CsRbAu2 (space group Fm-3m) by r2SCAN+rVV10 → bulk modulus 18 GPa
KLi(NO3)2 (space group R-3) by r2SCAN+rVV10 → bulk modulus 33 GPa
CrN2Ti (space group Pmm2) by PBE → bulk modulus 307 GPa
ZrIrGe (space group Pnma) by r2SCAN → bulk modulus 200 GPa
AgCdSe2Tl (space group I-4m2) by r2SCAN+rVV10 → bulk modulus 38 GPa
Ba2PtTe (space group Fm-3m) by r2SCAN+rVV10 → bulk modulus 43 GPa
L12 Al3Hf by r2SCAN → bulk modulus 114 GPa
Al2CsF7 (space group Pmma) by r2SCAN+rVV10 → bulk modulus 61 GPa